formula	symmetry	method	conduction-band DOS effective mass from HSE06 [m₀]
BaIn2Te4	Cccm	HSE06 with spin-orbit coupling where it matters, at 300 K	0.30